Al11S16 (No. 115)
functional: DFT-r2SCAN
unscreened intraband plasma energy: 2.23 eV
lowest bare plasma energy over all polarisations: 2.00 eV
lowest plasmon energy: 1.05 eV
spectral width of the transmission window above the plasmon: 3.39 eV
absorptance averaged over the solar spectrum in the opaque limit: 80 %
luminous transmittance T_lum for a 10 nm thin film: 93 %

LaYRhPd (No. 38)
functional: DFT-r2SCAN
lanthanum 5d occupation number per atom: 2.2
occupied La 5d band center relative to the Fermi level: -2.36 eV
lanthanum 4f occupation number per atom: 0.2
occupied La 4f band center relative to the Fermi level: -2.09 eV
yttrium 4d occupation number per atom: 1.8
occupied Y 4d band center relative to the Fermi level: -2.24 eV

ScGaAl2O6 (No. 15)
functional: DFT-r2SCAN
Pugh's ductility index (B/G): 2.13
v_l: 8.46 km/s
transverse acoustic velocity: 4.55 km/s
mean sound speed: 5.08 km/s
θ_D: 688 K
minimum phonon thermal conductivity: 2.0 W m-1 K-1

IrSi3P2 (P1)
functional: DFT-r2SCAN
iridium 5d occupation number per atom: 8.1
occupied Ir 5d band centre relative to the VBM: -3.22 eV
silicon 3p occupation number per atom: 2.6
occupied Si 3p band centre relative to the VBM: -4.00 eV
phosphorus 3p occupation number per atom: 3.6
occupied P 3p band centre relative to the VBM: -3.96 eV